Calculated properties

Compound  Space group  Method  Remark  Result
WNiP8  P-31c, #163  r2SCAN meta-GGA  -  plasma frequency 1.67 eV; rms Fermi velocity 3.08 ×10⁵ m/s; resistivity times mean free path 60.0 ×10⁻¹⁶ Ω m²; lowest plasma frequency 1.56 eV; highest plasma frequency 1.89 eV; resistivity times mean free path along best axis 53.3 ×10⁻¹⁶ Ω m²
CeHf7O16  P1, #1  r2SCAN meta-GGA  -  elastic constant (C45) -19.6 GPa; elastic constant (C46) 2.3 GPa; elastic constant (C56) -3.4 GPa
BaSrCo2O6  P-6m2, #187  HSE06 hybrid DFT  -  calculated least direct gap 2.67 eV
Co3Ni  P63/mmc, #194  r2SCAN meta-GGA  -  unscreened plasma energy of free electrons 6.41 eV; least unscreened plasma energy over polarisations 6.29 eV; plasmonic quality −ε1/ε2 at 633 nm 0.34; sunlight absorbed by an opaque piece 31 %; daylight through a 10 nm film 12 %; width of hyperbolic range 0.00 eV
LiBaCeCl6  P-31c, #163  r2SCAN+U  -  nearest neighbours (Li–Cl) 2.61 Å; nearest neighbours (Ce–Cl) 2.77 Å; nearest neighbours (Ba–Cl) 3.09 Å
Ca3Ir2C  C2/c, #15  r2SCAN meta-GGA  -  field gradient Vzz (C) -4.49 ×10²¹ V/m²; field gradient's asymmetry (C) 0.12
La3Ag2In2  C2/m  r2SCAN meta-GGA  -  mean Bader charge (La) 1.38 e; mean Bader charge (Ag) -0.83 e; mean Bader charge (In) -1.24 e
Ba2Co(BO3)2  C2/m, #12  r2SCAN+U  -  elastic constant (C46) 7.5 GPa
Tl3BiCl6  P42/m, #84  r2SCAN+rVV10  -  gap slope with pressure -27.2 meV/GPa; calculated gap slope with log volume 0.62 eV; calculated least direct gap slope with log volume 0.93 eV; hydrostatic bulk modulus 22.8 GPa
AgAu4  I4/m, #87  r2SCAN meta-GGA  -  states at the Fermi level 0.26 per eV per atom
YPd12Bi3  P4/mmm, #123  r2SCAN meta-GGA  -  states at the Fermi level 0.51 per eV per atom
Au2Sb2Te  Cmc21, #36  r2SCAN+rVV10  metallic, and in good metals electrons carry most of the heat  bulk over shear modulus 5.25; longitudinal sound speed 3.04 km/s; transverse sound speed 1.18 km/s; mean sound speed 1.34 km/s; Debye temperature 136 K; minimum lattice thermal conductivity 0.35 W/(m K)